Computed values

Calculations on CaSiN2 in Pca21 with DFT-HSE06 yield a calculated smallest direct gap of 4.29 eV, a mass density of 3.27 g/cm³ and a decomposition energy (negative if stable) of -63 meV atom⁻¹. In experiments on CaSiN2 (orthorhombic, Pbca), the optical gap is 4.16 eV (approximate value, diffuse reflection spectrum). With DFT-HSE06, we obtain for O₇Rb₂Si₃ in P6₃/mmc a calculated smallest direct gap of 6.56 eV. With DFT-HSE06, we obtain for CuAl₅O₉ (copper aluminum oxide) in P321 a calculated smallest direct gap of 2.95 eV. Calculations on KScSe2 in R-3m with DFT-HSE06 yield a calculated smallest direct gap of 3.11 eV and a calculated SOC-corrected band gap of 2.17 eV. With DFT-HSE06, we obtain for Ca2Sb2O5 in P21/m a calculated smallest direct gap of 3.68 eV and a calculated SOC-corrected band gap of 3.41 eV. Calculations on TiNb2WO10 in P21/m with DFT-HSE06 yield a calculated smallest direct gap of 4.10 eV. With DFT-HSE06, we obtain for MoHg₇P₁₃ (molybdenum mercury phosphide) in P3̄ a calculated smallest direct gap of 0.60 eV. With DFT-HSE06, we obtain for Na₂Sr₂Th₃N₆ (sodium strontium thorium nitride) in R3̄m a calculated smallest direct gap of 2.20 eV and a calculated SOC-corrected band gap of 1.87 eV. With DFT-HSE06, we obtain for CaO₈S₂Zn in C2/m a calculated smallest direct gap of 7.10 eV, a mass density of 3.27 g/cm³ and a decomposition energy (negative if stable) of 24 meV atom⁻¹. With r²SCAN+rVV10, we obtain for Au₃Pb₇Pt₇Sc₃Sn₃Zr₇ in R3m a calculated smallest direct gap of 1.26 eV. Calculations on Ba4Ca8H21F3 in P321 with DFT-HSE06 yield a calculated smallest direct gap of 4.18 eV and a calculated SOC-corrected band gap of 4.16 eV. Calculations on GeO₆PdTe in P312 with DFT-HSE06 yield a calculated smallest direct gap of 3.45 eV.